At the r2SCAN meta-GGA level, spinel Er2CdS4 (at a temperature of 300 K) shows a frequency below which heat is carried in 100 nm grains (50%) of 46 cm-1 and a frequency below which heat is carried in 100 nm grains (90%) of 115 cm-1.
At the r2SCAN + SOC level, CdAl4As4S (space group No. 160) shows a undoped Seebeck coefficient with scattering by density of states (900 K) of -480 μV/K.